Simulation summary

According to ωB97M-V/SMD//B3LYP-D4, Si-H bond cleavage in SiH(SiH3)2-H (Si cluster model) by aqueous HF (1 extra explicit H2O, 1 M etchant, direct path, no adduct) (remark: this method missed its lab check; the change with temperature is unreliable) has a Gibbs energy of activation at 80 °C taken as the largest increase from the reactants or any preceding minimum of 154.2 kJ mol⁻¹ and a log10(k_Eyring/s⁻¹) per bond at 80 °C with 1 mol/L etchant of -9.9.
According to ωB97M-V/SMD//B3LYP-D4, the aqueous cleavage of the Si-H bond of Si(OSiH3)2(SiH3)-H (a cluster model of silicon's native oxide) by HF with H3O⁺ (3 further explicit waters, etchant at 1 mol/L, its parts already together, associative path) (remark: this method missed its lab check; the change with temperature is unreliable) has a Gibbs energy of activation at 80 °C taken as the largest increase from the reactants or any preceding minimum of 94.5 kJ mol⁻¹ and a common logarithm of the transition-state theory (TST) rate per bond per second with 1 molar pre-associated etchant at 80 °C of -1.1.